First-principles data

We ran GGA-PBEsol on a Sb substitutional on Si in ordered CoSi$_{0.25}$Ge$_{0.75}$ in R3 (sublattice concentration 1/4) and found that its calculated electronic gap between occupied and empty levels is 0.000 eV. When a neutral Se-site vacancy in Pb$_3$S$_2$Se in P-3m1 (supercell size: 36 atoms) is calculated with GGA-PBE, the calculated electronic gap between occupied and empty levels is 0.145 eV. We ran HSEsol on ordered Sn$_{0.375}$Si$_{0.125}$Ge$_{0.5}$ in P3m1 (remark: doubtful: the step to a band edge, which was taken from another method's bands, may not hold here) and found that its calculated electronic gap between occupied and empty levels is 0.000 eV. When LaSc$_2$RuO$_6$ in R3 is calculated with HSEsol, the calculated electronic gap between occupied and empty levels is 0.169 eV and the largest atomic spin magnetic moment is 0.850 Bohr magnetons. When a N substitutional on O (site 3 of 4) in TiO$_2$(B) in C2/m (6.25% N doping) is calculated with HSE, the calculated electronic gap between occupied and empty levels is 2.233 eV, the net spin magnetisation per cell is 1 Bohr magnetons and the largest atomic spin magnetic moment is 0.601 Bohr magnetons. We ran r²SCAN on a Cu substitutional on Pd in ordered Zr$_{0.5}$Ti$_{0.5}$PdSn in P-4m2 (25% Cu doping) and found that its calculated electronic gap between occupied and empty levels is 0.000 eV. We ran r2SCANh on a neutral Si-site vacancy (site 7 of 8) in ordered Ge$_{0.2}$Si$_{0.8}$ in Cm (supercell size: 30 atoms) and found that its calculated electronic gap between occupied and empty levels is 0.000 eV. When a Ga substitutional on Sn in ordered Sn$_{0.25}$Si$_{0.75}$ in R3m (sublattice concentration 1/7) is calculated with GGA-PBEsol, the calculated electronic gap between occupied and empty levels is 0.000 eV. When a neutral As-on-Sb antisite (site 2 of 2) in Ga4PAsSb2 in P3m1 (32-atom cell) is calculated with HSE (remark: doubtful: the step to a band edge, which was taken from another method's bands, may not hold here), the calculated electronic gap between occupied and empty levels is 0.000 eV. When a Ge substitutional on As (site 6 of 6) in In$_3$Ga$_2$AlAs$_6$ in P3m1 (sublattice concentration 1/18) is calculated with DFT-LDA, the calculated electronic gap between occupied and empty levels is 0.000 eV. We ran WC on a Ni substitutional on Co in NbCoSn in I-4m2 (-1.5% biaxial strain in the (001) plane, 1/8 doping) and found that its calculated electronic gap between occupied and empty levels is 0.000 eV. We ran PW91 on skutterudite CoSb$_3$ and found that its calculated electronic gap between occupied and empty levels is 0.200 eV. We ran HSE on a S substitutional on Te (next to 2 Hf and 1 Te) in a sheet of HfTe$_5$ (5% S doping) (remark: doubtful: the k-points may have missed a band edge, or a crossing of bands) and found that its calculated electronic gap between occupied and empty levels is 0.041 eV. We ran PBE+D3(BJ) on a Sn substitutional on Al (site 2 of 4) in InAl$_2$Sb$_3$ in P1 (sublattice concentration 1/8) and found that its calculated electronic gap between occupied and empty levels is 0.000 eV. We ran r2SCAN+rVV10 on a Bi substitutional on Te (next to 3 Sb) in ScGe$_2$SbTe$_5$ in P3m1 (20% Bi doping) and found that its calculated electronic gap between occupied and empty levels is 0.000 eV. When a N substitutional on O (site 2 of 3) in Ta$_2$O$_5$ in Cmmm (5% N doping) is calculated with HSE06@PBE, the calculated electronic gap between occupied and empty levels is 2.161 eV, the net spin magnetisation per cell is 1 Bohr magnetons and the largest atomic spin magnetic moment is 0.244 Bohr magnetons. When In$_3$Ga$_3$As$_4$Sb$_2$ in P1 is calculated with GGA-PBEsol, the calculated electronic gap between occupied and empty levels is 0.000 eV. When a neutral Al-site vacancy (next to 1 P and 3 Sb) in ordered AlP$_{0.5}$Sb$_{0.5}$ in R3m (supercell size: 28 atoms) is calculated with HSE (remark: doubtful: the step to a band edge, which was taken from another method's bands, may not hold here), the calculated electronic gap between occupied and empty levels is 0.000 eV. When a Sn substitutional on Sb (site 3 of 3) in BiSb$_3$Se$_2$Te$_4$ in R3m (11.1% Sn doping) is calculated with vdW-DF-cx, the calculated electronic gap between occupied and empty levels is 0.000 eV. We ran GFN1-xTB (tight binding) on a Cl substitutional on Se (next to 2 Mo and 1 W) in ordered W$_{0.5}$Mo$_{0.5}$Se$_2$ in Pmma (sublattice concentration 1/16) and found that its calculated electronic gap between occupied and empty levels is 0.000 eV. We ran HSE06@PBE on a neutral Cl-site vacancy in CsICl$_2$ in R-3m (supercell size: 32 atoms) and found that its calculated electronic gap between occupied and empty levels is 1.895 eV, its net spin magnetisation per cell is 1 Bohr magnetons and its largest atomic spin magnetic moment is 0.301 Bohr magnetons. When an Al substitutional on Si in ordered Si$_{0.5}$Sn$_{0.25}$Ge$_{0.25}$ in P-4m2 (25% Al doping) is calculated with GGA-PBE, the calculated electronic gap between occupied and empty levels is 0.000 eV. When a Cu substitutional on Fe in BaFeF$_4$ in Cmc2$_1$ (sublattice concentration 1/4) is calculated with GGA-PBE, the calculated electronic gap between occupied and empty levels is 0.000 eV. When Al substituting for Cd in CdHgZnTe3 in P3m1 (1 in 4) is calculated with GGA-PBE, the calculated electronic gap between occupied and empty levels is 0.000 eV.